Calculated properties

With vdW-DF-cx, we obtain for triclinic Al<sub>4</sub>SeS<sub>3</sub>Cl<sub>4</sub> in P1, no. 1 (remark: doubtful: it includes the strain energy of another functional's geometry) an E<sub>mix</sub> (ref. AlSCl and AlSeCl, both C2/m) of 1.774 meV/atom.